DFT results

formula	case	method	remark	result
amorphous gallium zinc oxide with an atomic Ga:Zn ratio of 1:5	O atom (bonded to 4 Zn at 1.94 to 2.06 Å), defect-free, melt-quenched sample 1	LAK on r2SCAN geometries	such values missed their lab check; a learned potential made the glass	¹⁷O QCC (C_Q) -2.61 MHz
gas-phase reaction Hf(N(CH3)2)4 + cyclo[NHSiH2NHSiH2] → Hf(cyclo[NSiH2NHSiH2])(N(CH3)2)3 + HN(CH3)2	second reactant: a molecular model of a silazane ring of two Si; surface modeled: silicon nitride	ωB97X-D3(BJ)	a structure keeps a stray imaginary mode	molar activation entropy from infinitely separated reactants along the singlet reaction path at 1 bar and 298 K -196.0 J/(mol K); ZPE correction to the singlet barrier height measured from the isolated reactants 0.1 kJ/mol
a-SiO<sub>2</sub> slab with 4.1 surface OH per nm²	reaction O-H* + MoOCl4 → O-MoOCl3* + HCl, A = 1.45 nm² per cell	ωB97M-V//r2SCAN+rVV10	r2SCAN+rVV10 missed its lab check on barriers; one patch of a glass that a learned potential made; the slab has a lower form	barrier height measured from the adsorbed state 0.65 eV; saddle-point energy relative to the isolated reactants -0.34 eV
4H-SiC (P63mc) with In on 6.25% of the C sites (3.0×10²¹ cm⁻³)	periodic array of neutral dopants, site beside 4 Si (hexagonal), at the undoped r2SCAN lattice, site symmetry 3m, no spin-orbit coupling	r²SCAN	not checked against measurements; another form is close in energy, and other methods may prefer it	theoretical mean energy of the third-lowest impurity band in the gap (above the valence band edge) 2.47 eV; theoretical bottom of the third-lowest impurity band in the gap (above the valence band edge) 1.97 eV; theoretical top of the third-lowest impurity band in the gap (above the valence band edge) 3.12 eV; filling of the third-lowest impurity band in the gap 52 %; share on In of the third-lowest impurity band in the gap 31 %; share on In's neighbors of the third-lowest impurity band in the gap 26 %
PF<sub>2</sub> on Si-terminated Mo<sub>5</sub>Si<sub>3</sub>(110)	-	rev-vdW-DF2	-	net charge of the adsorbed species by Bader analysis -0.41 e; adsorption-induced work function change at a coverage of one adsorbate per 1.01 nm² 0.27 eV; highest harmonic wavenumber of the adsorbate 789 cm⁻¹
Mo(CH2CHCH2)(CO)2 adsorbed on Mo(110)	-	rev-vdW-DF2	-	largest C-C bond length inside the adsorbate 1.48 angstrom; longest C–O bond in the adsorbed species 1.36 angstrom
gaseous FeCp⁻	quintet, anion of: (cyclopentadienyl)iron	ωB97M-V//ωB97X-D3(BJ)	the triplet is spin-contaminated, so the true gap may differ much	ΔE<sub>elec</sub>(triplet − quintet) 0.44 eV
non-crystalline Ga<sub>2</sub>O<sub>3</sub>	O atom (bonded to 3 Ga at 1.89 to 1.93 Å), defect-free, melt-quenched sample 3	r2SCAN with semicore states	such values missed their lab check; a learned potential made the glass	¹⁷O QCC (C_Q) 6.13 MHz